Simulation summary

At the r2SCAN+rVV10 level, a free-standing (11-20) film of 5 cation layers cut from α (corundum, R-3c) Ga2O3 (indexed on a 5.0 × 5.0 × 13.4 Å cell, bare) (remark: not checked against measurements) shows a tensile surface stress along the 5.33 Å in-plane lattice vector (compression negative) of 1.37 N/m, a surface stress component perpendicular to the 5.33 Å axis (positive in tension) of 3.83 N/m and a magnitude of the surface shear stress along the 5.33 Å cell edge of 1.19 N/m.